wurtzite AlN [P63mc], Sc on Al's site next to Zr on Al's site, in its lowest form at each charge; r2SCAN (remark: not checked against measurements); relaxation volume at charge -1, Fermi level at the top of the valence band 17.6 Å³; relaxation volume for q = -1, E$_F$ at the CBM 10.9 Å³; rate of change of the formation energy with equibiaxial tensile strain in (001), charge -1, Fermi level at the top of the valence band -612 meV/%; rate of change of the formation energy with uniaxial-stress tensile strain along [100], q = -1, Fermi energy at the valence band edge, lowest value over orientations -222 meV/%; strain coefficient of the formation energy (tension positive) for uniaxial loading along [100] with free lateral relaxation, most positive over orientations, charge -1, Fermi level at E$_V$ -217 meV/%
α-Ti [#194], complex of substitutional Ni and a lattice vacancy (NiTi–VTi), at the global minimum of its migration energy profile; PBEsol (remark: a rival form or path lies close; this method missed its lab check); trace of the relaxation volume tensor -15.5 Å³
4H-SiC, complex of an Al-on-Si substitution and interstitial F ($\mathrm{Al_{Si}}$–$\mathrm{F_{i}}$), most stable configuration of each charge state; r2SCAN (remark: not checked against measurements); relaxation volume ΔV$_{rel}$ of the 0 charge state 12.8 Å³; strain derivative of the formation energy in charge state 0 under tensile biaxial strain in the (001) plane -186 meV/%; rate of change of the formation energy with uniaxial-stress tensile strain along [100], q = 0, lowest value over orientations -76 meV/%; strain sensitivity of the defect formation energy under [100] uniaxial tensile stress, signed maximum over orientations (q = 0) -71 meV/%
Ag, complex of substitutional Zn and a lattice vacancy (ZnAg–VAg), at the global minimum of its migration energy profile; RPBE (remark: a rival form or path lies close; the same calculation in PBEsol missed its lab check); trace of the relaxation volume tensor -8.4 Å³